Within r²SCAN, tetragonal SnHgCu$_2$Te$_4$ in I$\bar{4}$2m is found to have a Hill shear modulus of 20.09 GPa, a Young's modulus (Voigt–Reuss–Hill average) of 53.17 GPa, a C11 of 65.87 GPa, a C12 of 40.49 GPa, a C13 of 42.47 GPa and a C33 of 69.42 GPa.